DFT-PBEsol predicts that intermetallic Mg5LaY2 in No. 139 has a frequency of the lowest Γ-point optical mode (negative values denote imaginary frequencies) of 89.78 cm^-1.

DFT-PBEsol gives magnesium cadmium zinc telluride (MgCdZnTe3) in No. 44 a frequency of the lowest Γ-point optical mode (negative values denote imaginary frequencies) of 36.20 cm^-1.

SevenNet-0 (machine-learned potential) gives rhodium zinc silicide (Rh5Zn4Si) in No. 123 a frequency of the lowest Γ-point optical mode (negative values denote imaginary frequencies) of 52.05 cm^-1.

PET-OMAD-S (machine-learned potential) predicts that intermetallic Ba4SrZn5 in No. 123 has a frequency of the lowest Γ-point optical mode (negative values denote imaginary frequencies) of 30.42 cm^-1.

PET-OMat-S (machine-learned potential) gives intermetallic Mg5Pt3 in No. 140 a frequency of the lowest Γ-point optical mode (negative values denote imaginary frequencies) of 12.96 cm^-1.

SevenNet-0 (machine-learned potential) gives Ta6WC7 in C2/m a frequency of the lowest Γ-point optical mode (negative values denote imaginary frequencies) of 63.83 cm^-1.

PET-OMat-S+D3(BJ) (machine-learned potential) predicts that GaAl4As2Sb3 in I-4m2 has a frequency of the lowest Γ-point optical mode (negative values denote imaginary frequencies) of 50.85 cm^-1.

rVV10 predicts that MnS2O6F2 in No. 147 has a frequency of the lowest Γ-point optical mode (negative values denote imaginary frequencies) of 85.23 cm^-1.

EAM (force field) predicts that intermetallic Ti2Ag5 in No. 139 has a frequency of the lowest Γ-point optical mode (negative values denote imaginary frequencies) of 50.47 cm^-1.

DFT-PBEsol gives lithium silver molybdenum oxide (LiAgMoO4) in No. 82 a frequency of the lowest Γ-point optical mode (negative values denote imaginary frequencies) of 67.40 cm^-1.

DFT-PBEsol gives intermetallic Co4PdNi in No. 38 a frequency of the lowest Γ-point optical mode (negative values denote imaginary frequencies) of 104.2 cm^-1.

MACE-MPA-0 (machine-learned potential) gives ScNiAl4 in P21/m a frequency of the lowest Γ-point optical mode (negative values denote imaginary frequencies) of 120.6 cm^-1.